Computed values

## m-zirconium(IV) oxide, F replacing O neighboring Ti replacing Zr, O site (3 × Zr, 2.05–2.16 Å), q = +1
DFT (r2SCAN) results
Bader atomic charge at a single O site (distance to defect centre: 3.0 Å): -1.31 e
Bader atomic charge at a single O site (distance to defect centre: 3.1 Å): -1.30 e
Bader atomic charge at a single Zr site (distance to defect centre: 3.2 Å): 2.68 e
Bader atomic charge at a single O site (distance to defect centre: 3.2 Å): -1.30 e
net Bader charge of one oxygen atom located 3.3 Å from the center of the defect, for the lower-valued of 2 kinds of site there: -1.36 e
O QTAIM charge (single atom, 3.3 Å from the defect centre, higher-valued of 2 site types there): -1.30 e

## (001) facet of monoclinic-phase HfO2, fluorinated to 7.6 bridging F per nm², O atom (bonded to H and C, and to Hf of the surface; donating an H bond to O) of intact adsorbed iPrOH, coverage = 0.95/nm2
r2SCAN on r2SCAN+rVV10 geometries results
remark: one of several forms of this termination; the surface is metastable, as it has a lower form
net Bader charge of the oxygen atom in the ground state: -1.25 e
Bader atomic charge q(O) in the core-hole final state, hole charge counted: -0.95 e
adsorbate Bader electron gain in the core-hole state (overstates charge transfer): 0.17

## hexagonal lanthanum sesquioxide, Hf replacing La neighboring a La-site vacancy, charge -2, on the O site with 4 La at 2.37 to 2.45 Å, atom: O with 3 La at 2.29 to 2.32 Å, 2.5 Å from the defect
DFT (r2SCAN) results
net Bader charge on O in the ground state: -1.34 e
Δq_Bader(O) relative to the pristine bulk: 0.02 e

## amorphous SiO2 surface with OH at an areal density of 4.1 nm⁻², surface O atom (bonded to Si, and to Sn of the adsorbate; 0.1 Å above the adsorbate-free surface's top heavy atom; one of 2 alike) beside the adsorbed product of the step O-H* + O-SnCl3* → (O)2SnCl2* + HCl (earlier: SnCl4 binds at O-H and loses Cl as HCl), coverage = 0.69/nm2
r2SCAN on r2SCAN+rVV10 geometries results
remark: one small patch, and a learned potential made the glass; the surface is metastable, as it has a lower form; the product may have lower forms
net Bader charge of the oxygen atom in the ground state: -1.43 e
Bader atomic charge q(O) in the core-hole final state, hole charge counted: -0.81 e
range of initial-state O 1s core-level shifts among like atoms (max − min): 0.15 eV